{"compound": "baddeleyite-type hafnium dioxide", "system": "V_O-Sr_Hf complex, 3-coordinate O site, mean O–Hf bond length 2.08 Å, spin-only moments 1 μB (charge -1) and 0 μB (charge -2)", "method": "HISS", "remark": "this method missed its lab check", "(-2/-1) CTL above the VBM [eV]": 5.62, "(-2/-1) CTL below the CBM [eV]": 0.95}
{"compound": "monoclinic zirconium oxide", "space_group": "P21/c", "system": "Sc_Zr", "method": "hybrid DFT (HSE06)", "remark": "less sure for a partly filled d or f shell; the host's gap may be too narrow; not checked against measurements", "(-1/+1) CTL above the VBM [eV]": 1.02, "(-1/+1) CTL below the CBM [eV]": 4.26}